Simulation summary

compound	symmetry	system	functional	remark	result
cubic yttria	-	complex of an O vacancy and Ge substituting for Y, charge -2, spin 1/2, on the Y site with 6 O at a mean 2.28 Å, about C1 symmetry, nucleus: Ge with 1 O at 1.93 Å and 1 Y at 2.94 Å, part of the defect and with the most spin	PBEsol on HSE06 geometries	-	e²qQ/h of ⁷³Ge 99.8 MHz; Voronoi atomic spin population ρ 0.576 electrons
rutile GeO2	P42/mnm	Os on Ge's site, charge +1, spin 3/2, about D2h symmetry, nucleus: Ge with 6 O at 1.84 to 1.91 Å, 2.94 Å from the atom with the most spin, mean of 2 alike	PBEsol on HSE06 geometries	the ground state is unsure; not a gapped ground state in this method	e²qQ/h of ⁷³Ge 13.0 MHz; Voronoi atomic spin population ρ 0.018 electrons
wurtzite AlN	P63mc	Ga on Al's site next to Ge on Al's site, charge 0, spin 1/2, about Cs symmetry, nucleus: Ge with 4 N at 1.96 to 1.99 Å, part of the defect and with the most spin	DD-PBE0 on HSE06 geometries	this charge is never the stable one	e²qQ/h of ⁷³Ge 17.1 MHz; Voronoi atomic spin population ρ 0.274 electrons
gallium(III) nitride	-	complex of Li substituting for Ga and Ge substituting for Ga, charge 0, spin 1/2, about Cs symmetry, nucleus: Ge with 4 N at 1.83 to 1.89 Å, part of the defect, 5.12 Å from the atom with the most spin	HSE	-	e²qQ/h of ⁷³Ge 22.0 MHz; asymmetry parameter of the electric-field-gradient (EFG) tensor 0.19; Voronoi atomic spin population ρ 0.001 electrons
alpha-Al2O3	R-3c	Cl on O's site next to Ge on Al's site, charge -1, spin 1/2, about C1 symmetry, nucleus: Ge with 3 O at 2.01 to 2.10 Å and 1 Cl at 2.65 Å, part of the defect and with the most spin	HSE	-	e²qQ/h of ⁷³Ge 155 MHz; asymmetry parameter of the electric-field-gradient (EFG) tensor 0.11; Voronoi atomic spin population ρ 0.540 electrons; l = 0 projected spin population in the atom's PAW sphere 0.007 electrons; atomic p spin population ρ_p (PAW sphere) 0.386 electrons; N_d↑ − N_d↓ in the atom's PAW sphere 0.004 electrons